Calculated properties

Within r²SCAN, HfGeO<sub>4</sub> in P2<sub>1</sub>2<sub>1</sub>2, orthorhombic is found to have an effective mass of electrons of 0.45 m0.
Zn<sub>5</sub>Se<sub>2</sub>Te<sub>3</sub> in I-4m2, tetragonal was studied in MVS, where its effective mass of electrons equals 0.21 m0.
KAlSeS in C2 was studied in GGA-PBEsol, where its effective mass of electrons equals 0.34 m0.
Within GAM, the strontium gallium hydride SrGa<sub>2</sub>H<sub>6</sub> in R3m, rhombohedral is found to have an effective mass of electrons of 0.61 m0.